DFT results

crystal & symmetry & system & theory & remark & ΔE$_{sub}$ [eV] \\
\hline
CsK$_2$Au$_3$Sb$_2$ & R$\bar{3}$m, No. 166 & Na$_{Cs}$ defect, 1 of 4 replaced & GGA-PBEsol & - & 0.73 \\
orthorhombic Cu$_2$GeSe$_3$ & - & P$_{Cu}$ defect, 1 of 10 replaced & MACE-MPA-0 (machine-learned potential) & - & 2.05 \\
La$_5$Sn$_3$O & Fmmm, No. 69 & Cl$_{O}$ defect, 1 of 4 replaced & r²SCAN+rVV10 & - & 3.43 \\
SrAg6F8 & R-3 & Cl substituting for F (7-fold site), 1 in 24 & r²SCAN & - & 1.23 \\
LaMn$_4$Al$_8$ & C2/m, No. 12 & Zn$_{Al}$ defect (10-fold site), 1 of 16 replaced & BEEF-vdW & not the ground state; doubtful: it includes the strain energy of another functional's geometry & 0.61 \\
Heusler HfCo$_2$Sn & - & Pd$_{Co}$ defect, 1 of 16 replaced & GGA-PBEsol & - & -0.14 \\
IrCoPt & I4mm, No. 107 & Au$_{Ir}$ defect, 1 of 18 replaced & r²SCAN+rVV10 & doubtful: it includes the strain energy of another functional's geometry & 0.35 \\
CdC$_2$O$_4$ & P2$_1$/c, No. 14 & Si$_{C}$ defect, 1 of 8 replaced & LDA & doubtful: it includes the strain energy of another functional's geometry & -1.98 \\